First-principles data

Formula & Case & Theory & Remark & Result \\
\hline
reduced-density amorphous InGaZnO$_{4}$ (ρ = 4.75 g cm⁻³) & O atom (bonded to 1 In, 1 Ga and 1 Zn; 3.36 Å from the defect) at interstitial H (charge +1; as a hydroxyl; nearest metals Zn at 2.4 Å, In at 2.5 Å, Zn at 2.8 Å, Zn at 2.9 Å and Ga at 3.2 Å) & r2SCAN & such values missed their lab check; a learned potential made the glass; includes a lasting rearrangement of the glass & ¹⁷O QCC (C_Q) 4.79 MHz; asymmetry parameter η of the electric field gradient tensor 0.25 \\
a free-standing (100) film of 6 cation layers cut from antipolar orthorhombic (Pbca) HfO2 & indexed on a 10.0 × 5.2 × 5.0 Å cell, with 3 H2O taken up on each face per 26 Å² cell & r2SCAN+rVV10 & not checked against measurements & total energy referenced to the bulk monoclinic (P21/c) crystal and isolated H$_{2}$O molecules at T = 0 K -112.3 meV per cation; energy of the uncleaved crystal above the bulk monoclinic phase (space group P21/c) 24.0 meV per cation \\
decomposition SiHI* → SiI* + H* over Si-terminated IrSi(011), indexed with b < a < c & - & harmonic transition-state theory on RPBE//rev-vdW-DF2 & an adsorbate has partly split; the saddle has no imaginary mode on a rigid slab & log10 of the reverse reaction rate per site in s⁻¹ at unit coverages and 300 °C 10.8 \\
amorphous SiO2 with 4.1 OH per nm² & reaction O-H* + HfCp2Me2 → O-Hf(C5H5)2Me* + CH4 (HfCp2Me2 = bis(cyclopentadienyl)dimethylhafnium) at a full inhibitor layer of butylphosphonic acid (bound by BuPO3H2 + OH* → PC4H10O3* + H2O; 3.4 per nm²), less one molecule per cell,, 1.45 nm² cell, gas at 10 Pa & transition-state theory on ωB97M-V//r2SCAN+rVV10 & not checked against measurements; a higher saddle may lie on the way; a spectator ligand has slipped on or left its metal; one patch of a glass that a learned potential made; the slab has a lower form; with estimated vibrations & log10 of the site-normalised net rate (s⁻¹) at 150 °C, parallel reactions not considered -3.7; log10 of the site-normalised net rate (s⁻¹) at 250 °C, parallel reactions not considered -3.7; log10 of the site-normalised net rate (s⁻¹) at 350 °C, parallel reactions not considered -3.6 \\